First-principles data

HSE run on Sn2Bi2Te4S in Cm (remark: doubtful: it includes the strain energy of another functional's geometry) finished: alloy formation enthalpy from the Cm parent compounds Sn2Bi2Te5 and Sn2Bi2S5 = 31.72 meV atom⁻¹
AM05 run on Sn2Bi2Te2S3 in Cm (remark: doubtful: the cell and its end members may not have kept one structure) finished: alloy formation enthalpy from the Cm parent compounds Sn2Bi2Te5 and Sn2Bi2S5 = 36.38 meV atom⁻¹
HSE run on Sn2Bi2TeS4 in Cm (remark: doubtful: it includes the strain energy of another functional's geometry) finished: alloy formation enthalpy from the Cm parent compounds Sn2Bi2Te5 and Sn2Bi2S5 = -0.969 meV atom⁻¹